Calculated properties

According to PBEsol+DMFT, RuPrSi in P4/nmm, tetragonal (on the lattice of PrCoSi) has a largest paramagnetic-state d-shell local moment at long times of 0.089 μB, a largest instantaneous d-shell moment m_inst of 1.451 μB and a quasi-particle mass in units of the bare band mass of 1.072.

At the PBEsol+DMFT level, MnBaGe in P4/nmm, tetragonal (at 4 GPa) shows a largest paramagnetic-state d-shell local moment at long times of 2.667 μB and a largest instantaneous d-shell moment m_inst of 3.060 μB.

According to PBEsol+DMFT, TiF in R-3m, rhombohedral (-1% biaxial strain in the (0001) plane) has a largest paramagnetic-state d-shell local moment at long times of 0.059 μB, a largest instantaneous d-shell moment m_inst of 1.552 μB and a quasi-particle mass in units of the bare band mass of 1.242.

According to PBEsol+DMFT, WRu2Zn in Fm-3m (at 2.5 GPa) has a largest paramagnetic-state d-shell local moment at long times of 0.000 μB, a largest instantaneous d-shell moment m_inst of 1.460 μB and a quasi-particle mass in units of the bare band mass of 1.065.

According to PBEsol+DMFT, Pt2Ni4Al3Ge3 in I4/mmm has a largest paramagnetic-state d-shell local moment at long times of 0.038 μB, a largest instantaneous d-shell moment m_inst of 0.935 μB and a quasi-particle mass in units of the bare band mass of 1.081.

At the PBEsol+DMFT level, CaRuPtSi2 in I-4m2 shows a largest paramagnetic-state d-shell local moment at long times of 0.050 μB, a largest instantaneous d-shell moment m_inst of 1.391 μB and a quasi-particle mass in units of the bare band mass of 1.046.

At the PBEsol+DMFT level, CoPd in P4/mmm shows a largest paramagnetic-state d-shell local moment at long times of 1.844 μB and a largest instantaneous d-shell moment m_inst of 1.964 μB.

At the PBEsol+DMFT level, V2ZnN4 in Fd-3m, cubic shows a largest paramagnetic-state d-shell local moment at long times of 0.043 μB and a largest instantaneous d-shell moment m_inst of 1.544 μB.